Computed values

## monoclinic Co4Ge6SnSi (space group Cm, #8)
TASK results
computed energy gap: 0.00 eV

## Ti3Ru3Ir2PtSn3 (space group Imm2)
SG4 results
computed energy gap: 0.00 eV

## Ta3TeI7 (space group P63mc), Se substituting for I (site 2 of 3), 1 in 28
MACE-MPA-0+D3(BJ) (machine-learned potential) results
ΔE_sub: -0.05 eV

## rhombohedral AgCo2Ir (space group R-3m, #166)
DFT-r2SCAN results
electronic density of states near the Fermi level (within about 0.4 eV): 0.870 states/eV per atom
spin polarization near the Fermi level: -42.78 %
maximum atom-resolved spin moment: 2.006 μB

## hexagonal SrBa3 (space group P-6m2, #187), Ba-site La (LaBa) (next to 12 Ba), substitution level 1/27
DFT-PBEsol results
ΔE_sub: 0.66 eV

## hexagonal SnTe2 (space group P6_3mc, #186)
HSE12 results
electronic density of states near the Fermi level (within about 0.4 eV): 0.255 states/eV per atom

## monoclinic Bi2Sb2S3Te3 (space group Pm, #6), sheet, 2 ML
HSE06+D3(BJ) results
E_vac − E_CBM: 4.54 eV

## orthorhombic PtY2 (space group Pnma, #62)
DFT-r2SCAN results
unit-cell parameter a: 7.153 Å
unit-cell parameter b: 4.789 Å
unit-cell parameter c: 8.819 Å
ρ: 8.199 g/cm³
average nearest-neighbor distance: 2.835 Å
minimum nearest-neighbour distance: 2.816 Å

## trigonal Pt2HfS2Se4 (space group P3m1, #156), S-site Cl (ClS) (next to 3 Hf), substitution level 1/8
r2SCAN+D3(BJ) results
unit-cell parameter a: 3.668 Å
unit-cell parameter c: 16.89 Å
⟨d⟩ from the doped site to its 3 NNs: 2.660 Å
volumetric strain based on volume per atom: 0.054 %

## monoclinic In5S7 (space group C2/m, #12)
PBEsol+D3(BJ) results
electronic density of states near the Fermi level (within about 0.4 eV): 0.150 states/eV per atom

## trigonal Pb6AgZnLa10 (space group P-31m, #162)
r2SCAN+SOC results
heat of formation: -0.71 eV atom⁻¹

## ZnSiO3 ilmenite
DFT-r2SCAN results
computed widest gap in the density of states around EF: 4.679 eV
computed electronic gap between occupied and empty levels: 4.679 eV

## monoclinic Ni2WTiSi2(010) (space group P2_1/m, #11), d_slab = 7.2 Å
DFT-r2SCAN results
average nearest-neighbor distance: 2.338 Å
height difference between the highest and lowest nuclei in the film: 5.801 Å
minimum nearest-neighbour distance: 2.198 Å

## tetragonal Hf2SiAsTe2 (space group P-4m2, #115), sheet, 1-layer
r2SCAN+D3(BJ) results
average nearest-neighbor distance: 2.778 Å
out-of-plane distance between the outermost atoms: 6.852 Å
unit-cell parameter a: 3.702 Å

## In3BiSe (space group P21/m)
DFT-PBEsol results
volume: 29.0 Å^3/atom

## tetragonal GaAlMn8Ti2 (space group P-4m2, #115)
DFT-r2SCAN results
volume: 12.1 Å^3/atom